Computed values

Calculations on Li2MgNiO4 (P2/c) with r²SCAN, harmonic yield a lowest Γ-point optical phonon frequency (r2SCAN, negative if imaginary) of 198 cm^-1, a r2SCAN frequency of the highest-lying Γ phonon before the LO-TO correction of 626 cm^-1, an ω_min at cell-doubling q-points (r2SCAN, negative if imaginary) of 94 cm^-1, a max. imag. phonon freq. (r2SCAN, listed as negative, 0 if none) of 0 cm^-1, an ω_max (r2SCAN) of 672 cm^-1 and an average phonon frequency ⟨ω⟩ calculated with r2SCAN of 415 cm^-1.

Calculations on thallium monoselenide (I4/mmm) with r²SCAN, harmonic yield a lowest Γ-point optical phonon frequency (r2SCAN, negative if imaginary) of 30 cm^-1, a r2SCAN frequency of the highest-lying Γ phonon before the LO-TO correction of 107 cm^-1, an ω_min at cell-doubling q-points (r2SCAN, negative if imaginary) of 24 cm^-1, a max. imag. phonon freq. (r2SCAN, listed as negative, 0 if none) of 0 cm^-1, an ω_max (r2SCAN) of 140 cm^-1 and an average phonon frequency ⟨ω⟩ calculated with r2SCAN of 76 cm^-1.

Calculations on MgSi3C2N2 (Pmn21) with r²SCAN, harmonic yield a lowest Γ-point optical phonon frequency (r2SCAN, negative if imaginary) of 248 cm^-1, a r2SCAN frequency of the highest-lying Γ phonon before the LO-TO correction of 947 cm^-1, a lowest r2SCAN frequency of phonon modes that double the primitive cell (negative if imaginary) of 142 cm^-1, a max. imag. phonon freq. (r2SCAN, listed as negative, 0 if none) of 0 cm^-1, an ω_max (r2SCAN) of 1037 cm^-1 and an average phonon frequency ⟨ω⟩ calculated with r2SCAN of 561 cm^-1.

With r²SCAN+rVV10, harmonic, we obtain for trifluoramine (P213) a lowest Γ-point optical phonon frequency (r2SCAN, negative if imaginary) of 22 cm^-1, a r2SCAN frequency of the highest-lying Γ phonon before the LO-TO correction of 1051 cm^-1, an ω_min at cell-doubling q-points (r2SCAN, negative if imaginary) of 6 cm^-1, a max. imag. phonon freq. (r2SCAN, listed as negative, 0 if none) of 0 cm^-1, an ω_max (r2SCAN) of 1056 cm^-1 and an average phonon frequency ⟨ω⟩ calculated with r2SCAN of 390 cm^-1.

Calculations on beryllium orthosilicate (I-42d) with r²SCAN, harmonic yield a lowest Γ-point optical phonon frequency (r2SCAN, negative if imaginary) of 304 cm^-1, a r2SCAN frequency of the highest-lying Γ phonon before the LO-TO correction of 951 cm^-1, an ω_min at cell-doubling q-points (r2SCAN, negative if imaginary) of 175 cm^-1, a max. imag. phonon freq. (r2SCAN, listed as negative, 0 if none) of 0 cm^-1, an ω_max (r2SCAN) of 1102 cm^-1 and an average phonon frequency ⟨ω⟩ calculated with r2SCAN of 593 cm^-1.

With r²SCAN, harmonic, we obtain for ScRu2Ge2 (I4/mmm) (element: Sc) a lowest Γ-point optical phonon frequency (r2SCAN, negative if imaginary) of 84 cm^-1, a r2SCAN frequency of the highest-lying Γ phonon before the LO-TO correction of 305 cm^-1, an ω_min at cell-doubling q-points (r2SCAN, negative if imaginary) of 51 cm^-1, a max. imag. phonon freq. (r2SCAN, listed as negative, 0 if none) of 0 cm^-1, an ω_max (r2SCAN) of 313 cm^-1 and an average phonon frequency ⟨ω⟩ calculated with r2SCAN of 181 cm^-1.

With r²SCAN, harmonic, we obtain for YTc2 (Fd-3m) a lowest Γ-point optical phonon frequency (r2SCAN, negative if imaginary) of 97 cm^-1, a r2SCAN frequency of the highest-lying Γ phonon before the LO-TO correction of 263 cm^-1, an ω_min at cell-doubling q-points (r2SCAN, negative if imaginary) of -51 cm^-1, a max. imag. phonon freq. (r2SCAN, listed as negative, 0 if none) of -54 cm^-1 and an ω_max (r2SCAN) of 263 cm^-1.

With r²SCAN+rVV10, harmonic, we obtain for CuMg2InTe4 (I-42m) (element: Cu) a lowest Γ-point optical phonon frequency (r2SCAN, negative if imaginary) of 51 cm^-1, a r2SCAN frequency of the highest-lying Γ phonon before the LO-TO correction of 271 cm^-1, an ω_min at cell-doubling q-points (r2SCAN, negative if imaginary) of 34 cm^-1, a max. imag. phonon freq. (r2SCAN, listed as negative, 0 if none) of 0 cm^-1, an ω_max (r2SCAN) of 294 cm^-1 and an average phonon frequency ⟨ω⟩ calculated with r2SCAN of 139 cm^-1.